Simulation summary

4H-SiC (P63mc), Cd on Si's site, 4H polytype, charge 0, spin 1, on the hexagonal site of Si, about Cs symmetry, nucleus: Cd with 4 C at 2.11 to 2.20 Å, part of the defect, 2.18 Å from the atom with the most spin
functional: PBEsol on HSE06 geometries
atomic spin population (Voronoi partitioning): 0.151 electrons

amorphous indium gallium zinc oxide with an atomic ratio of In:Ga:Zn = 10:1:1, In atom (bonded to 5 O at 2.12 to 2.18 Å), quenched sample no. 6, free of defects
functional: r2SCAN
remark: such values missed their lab check, which had only other elements; a learned potential made the glass
C_Q(¹¹⁵In): 298 MHz
EFG asymmetry parameter η: 0.44

reaction Rh(cod)(Cp)* + O* → Rh(cyclo[CH2CH2CHCHCH2CHCHCH])(Cp)* + OH* on Rh(211) precovered with 7.9 O per nm², 1.78 nm² cell, cod: 1,5-cyclooctadiene
functional: rev-vdW-DF2
remark: this method missed its lab check on clean surfaces' barriers; the barrier may be too high, as the path starts above the reactants' lowest state; the layer rearranges into a higher form than its reference, and a lower one may exist; the clean surface's cell may differ in width; it binds differently on the clean surface
ΔEa,app (covered − clean), with gas-phase reference states: 2.81 eV

the aqueous cleavage of the Si-Si bond of SiH2(OH)-SiH3 (a cluster model of silicon) by F⁻ with NH4⁺, 3 further explicit waters, etchant at 1 mol/L, its parts already together, associative path
functional: ωB97M-V/SMD//B3LYP-D4
remark: this method missed its lab check
electronic energy of the product complex relative to the isolated reactants: -126.8 kJ mol⁻¹

NH2/NH3 (3:1) on AlN(0001), one ligand per top Al atom, one impact of a neutral 25 eV Ar atom, normally incident, straight-line path 0.88 Å from one H at a height of 0.5 Å above the top and 0.77 Å from a second H at a height of 0.3 Å above the top, Ts = 0 K, depth positive into the host from its highest atom, negative above
functional: r2SCAN molecular dynamics
remark: the total energy wasn't well conserved; one trajectory, not a mean
ΔE_pot at 110.2 fs: 12.52 eV
ΔE_pot at 138.3 fs: 8.51 eV
ΔE_pot at 159.3 fs: 9.40 eV
ΔE_pot at 177.6 fs: 11.24 eV
ΔE_pot at 195.2 fs: 9.72 eV
ΔE_pot at 235.8 fs: 7.74 eV

amorphous indium gallium zinc oxide with an atomic ratio of In:Ga:Zn = 5:1:6, O atom (bonded to 1 In and 3 Zn; 3.02 Å from the defect) at an O vacancy holding one H (charge -1; as H on metal; the missing O was bonded to 2 In and 2 Zn; nearest metals Zn at 2.0 Å, In at 2.0 Å, Zn at 2.2 Å, In at 2.4 Å and Zn at 3.1 Å)
functional: r2SCAN
remark: such values missed their lab check; a learned potential made the glass; it may ionize in a larger cell; metals trap two of the electrons, and in HSE06 such forms are almost never as stable as charge +1
¹⁷O quadrupole coupling C_Q (eQV_zz/h): -1.90 MHz
EFG asymmetry parameter η: 0.51

H⁺ release from aqueous [Pd(C2H4NO2)(H2O)2]⁺ to form dissolved [Pd(C2H4NO2)(OH)(H2O)], ligand, in any protonation state: glycinate
functional: ωB97M-V/SMD//B3LYP-D4 with no outer waters and a literature proton hydration energy
remark: this method missed its lab check; the method's mean absolute error on like measurements is 4.1 log units; a structure keeps a stray imaginary mode
dissociation constant (pKa, 25 °C): 3.6
ΔG°_rxn(25 °C): 20.3 kJ mol⁻¹

intermediate of HO2⁻-mediated oxidation of the Si–Si bond of Si(OH)3–SiH(SiH3)2, a cluster model of silicon, in water, 3 further explicit waters, etchant at 1 mol/L, multistep oxidation; at this point: adduct
functional: ωB97M-V/SMD//B3LYP-D4
Wiberg bond index (WBI) for the Si-Si bond to the departing group: 0.79
IAO charge on the central Si atom: 1.55 e
q_IAO(leaving Si): -0.09 e

SiH2Cl2* → SiHCl2* + H* on Si-terminated PtSi(011) (b < a < c) with 6.3 Cl nm⁻² preadsorbed, surface cell area 1.58 nm²
functional: rev-vdW-DF2
remark: this method missed its lab check on clean surfaces' barriers; the surface itself rearranges; it binds differently on the clean surface
ΔEa,app (covered − clean), with gas-phase reference states: 0.70 eV

titanium carbide (Fm-3m, No. 225), He bound to the Ti vacancy, He environment: 5 Ti + 14 C, off-lattice host C
functional: r2SCAN
remark: not checked against measurements; the lone vacancy reconstructs, with host C displaced off the lattice sites
ZPE-uncorrected E_bind(He_i–vacancy) with attraction taken as positive: 3.26 eV
vacancy trapping energy of interstitial helium with zero-point correction (positive when trapping is favorable): 3.29 eV

monoclinic zirconia (P21/c, No. 14), Ge on the Zr site (Ge_Zr), neutral, defect concentration 1 × 10²⁰ cm⁻³
functional: PBEsol (partly with r2SCAN force constants) + T-matrix and Boltzmann transport
remark: the same calculation in r2SCAN missed its lab check; the host's anharmonic force constants fit less well than usual
mean phonon-defect scattering rate at 1.5 THz (force-constant perturbation only): 1.0 ns⁻¹
mean phonon-defect scattering rate at 2 THz (force-constant perturbation only): 3.3 ns⁻¹
mean phonon-defect scattering rate at 3 THz (force-constant perturbation only): 38 ns⁻¹
mean phonon-defect scattering rate at 4 THz (force-constant perturbation only): 79 ns⁻¹
mean phonon-defect scattering rate at 6 THz (force-constant perturbation only): 73 ns⁻¹
mean phonon-defect scattering rate at 8 THz (force-constant perturbation only): 110 ns⁻¹

monoclinic ZrO2(010) sandwiched between TiN(001) electrodes with an excess of 5.5 O atoms/nm², Ti atom (bonded to 1 O at 1.98 Å and 5 N at 2.03 to 2.18 Å; 2.9 Å from the defect's centre; in the electrode's outer plane) at N on O's site (0.7 Å outside the electrode's outer plane) in a stack
functional: r2SCAN
remark: one small model of the interface; includes a wider rearrangement of the stack; atoms move off their sites
ground-state QTAIM charge of Ti: 2.08 e

(001) BaTiO3/CaTiO3 perovskite SL, 1 and 1 cation planes in turn, stress-free, space group Pmm2, pseudocubic axes a ≤ b, single domain at 0 K and fixed strain
functional: r2SCAN+rVV10 with PBEsol's Born charges and ε∞
remark: this method missed its lab check; the cell is polar, so this may be a frozen ferroelectric's response
average static dielectric constant: 93.2
total (electronic + ionic) out-of-plane dielectric constant: 131
static k-value in the a direction: 123
static dielectric constant along b: 26.3
total (ionic + electronic) dielectric constant in the c direction: 131

a Si vacancy with added 3 H near the interface of Si2N2O on Si(001), 3.5 Å into the Si from interface 1
functional: HSE06
remark: one site in one model
total spin moment in charge state 0: 1 μB
max. Hirshfeld spin per atom (Si, q = 0): 0.52 μB

ruthenium dioxide (P42/mnm, No. 136), S_i migration, highest saddle for diffusion along [001], S coordinated by 2 O and 1 Ru, host Ru off lattice sites
functional: r2SCAN
remark: run without spin, though r2SCAN would give the crystal moments; rough, from a coarse k-mesh
V_rel: 15.6 Å³

β-Si3N4(0001) with 6.0 NH2 and 6.0 NH per nm², reaction N-SiH2(NHtBu)* + N → N-SiH(NHtBu)* + NH (hydrogen abstraction by a radical; following N-H* + SiH2(NHtBu)2 → N-SiH2(NHtBu)* + tBuNH2; the grafted Si is bonded to one NH of the surface), 1.50 nm² cell
functional: rev-vdW-DF2//r2SCAN+rVV10
remark: not checked against measurements
reaction energy after byproduct desorption, relative to the separated reactants: 0.24 eV
ΔE from infinitely separated reactants to infinitely separated products for the best of the sites tested: 0.14 eV
reaction energy from isolated reactants to adsorbed products (before desorption): -0.04 eV
energy change on desorption of the product molecule (adsorbed → gas): 0.28 eV

AlOs (Pm-3m, No. 221), freestanding nanowire (growth direction [110], diameter 0.99 nm), longitudinal transport at 300 K, one 24-atom Al12Os12 unit per period
functional: RPBE on rescaled r2SCAN geometries
remark: not checked against measurements; partly reconstructed from the ideal cut; very sensitive to the Fermi level
ballistic conductance G with a rigid -0.2 eV shift of the Fermi level: 2.92 G₀
ballistic conductance G with a rigid -0.1 eV shift of the Fermi level: 1.52 G₀
ballistic conductance G with a rigid +0.1 eV shift of the Fermi level: 2.80 G₀
ballistic conductance G with a rigid +0.2 eV shift of the Fermi level: 5.89 G₀

amorphous In-Ga-Zn oxide (In:Ga:Zn = 2:3:1), O atom (bonded to 1 In and 2 Ga; 2.41 Å from the defect) at an O vacancy (charge +2; the missing O was bonded to 2 In and 2 Ga; nearest metals Ga at 2.1 Å, In at 2.3 Å, Ga at 2.4 Å, In at 2.7 Å and Ga at 3.3 Å)
functional: r2SCAN
remark: such values missed their lab check; a learned potential made the glass
¹⁷O quadrupole coupling C_Q (eQV_zz/h): 5.09 MHz
EFG asymmetry parameter η: 0.04

chlorinated m-HfO2(-111) with 9.2 Cl/nm², ligand transfer Cl* + Zn(CH3)2 → CH3* + ZnCl(CH3), which hands CH3 to a top Hf atom (originally bonded to 4 O and 3 Cl), 1.31 nm² surface cell
functional: ωB97M-V//r2SCAN+rVV10
remark: r2SCAN+rVV10 missed its lab check on barriers; includes the strain of a crowded layer; the product has a lower form
max_(i<j) (Ej − Ei) along the reaction path, including desorption: 1.92 eV

InGaZnO4 (amorphous, low density, 5.53 g/cm³), In atom (bonded to 5 O; 3.30 Å from the defect) at an O vacancy with one H 2.2 Å away (charge -1; as H on metal; the missing O was bonded to 2 In and 1 Ga; the metals nearest to the vacant site are In at 1.4 Å, In at 1.9 Å, Ga at 2.9 Å, Zn at 3.0 Å and Ga at 3.1 Å)
functional: HSE06 on r2SCAN geometries
remark: such values missed their lab check, which had only other elements; a learned potential made the glass; it may ionize in a larger cell; metals trap two of the electrons, and in HSE06 such forms are almost never as stable as charge +1; the sign means little, as η is near 1
C_Q(¹¹⁵In): 111 MHz

amorphous indium gallium zinc oxide with an atomic ratio of In:Ga:Zn = 1:3:6, In atom (neighbours O at 2.08, 2.21, 2.23, 2.24, 2.25 and 2.25 Å; nearest metal Zn at 3.08 Å; 5.99 Å from the defect) at an O vacancy holding one H (charge 0; as H on metal; the missing O was bonded to 1 In, 1 Ga and 2 Zn; nearest metals Ga at 1.9 Å, Zn at 2.0 Å, Zn at 2.3 Å, In at 2.8 Å and Ga at 3.6 Å)
functional: r2SCAN
remark: a learned potential made the glass; it may ionize in a larger cell; this form is never the stable one in HSE06
s-projected atomic spin population (PAW sphere): 0.002 electrons
α minus β p-electron population in the atom's PAW sphere: 0.000 electrons
d-projected spin population within the atomic PAW sphere: 0.000 electrons

isolated Nb atom on a suspended pristine 1T-HfSe2 monolayer
functional: rev-vdW-DF2 on r2SCAN+rVV10 geometries
remark: not checked against measurements; may not be converged
cross-layer diffusion barrier starting at the landing site: 1.66 eV

magnesium oxide, C on the O site (C_O), μ_tot(q = +3) = 1 μB, μ_tot(q = +2) = 2 μB, q = +2 in a metastable atomic configuration
functional: HISS
remark: it has rearranged away from the named sites; one charge is never the lowest (negative U); such values missed their lab check
vertical emission energy for radiative capture of an electron by the defect in charge state +3: 1.36 eV
optical ionization energy (vertical) for electron detrapping from charge +2: 4.78 eV
Eem^vert (h⁺ capture, initial q = +2): 3.03 eV
Franck-Condon photoionization energy for hole release from charge +3: 6.45 eV

bare Ir(111), band of the antisymmetric C-H stretch of CH3 bonded to N (the 3rd highest in wavenumber of 3 such; 3 modes per cell) at the reacting site after the step Hf(NMe2)4 → Hf(NMe2)3* + NMe2*, 1.0 nm² cell
functional: rev-vdW-DF2
remark: the product may have lower forms
average length of the stretching bonds: 1.112 Å